Simulation summary

PET-OMat-S (machine-learned potential) run on stannite SnHgCu2Se4 [I-42m], tin-site hafnium (Hf_Sn), 1/4 substitution finished: substitution energy = -1.8 eV